First-principles data

formula & case & method & remark & isotropic Pt-195 hyperfine coupling constant of the atom with the largest spin density, charge state -2 [MHz] \\
\hline
near-interfacial Pt_Si defect with H incorporated in Si₄O₅N₂-on-Si(001) & 3.4 Å from interface 1 on the Si side & HSE & one site in one model; this method missed its lab check & 36.3 \\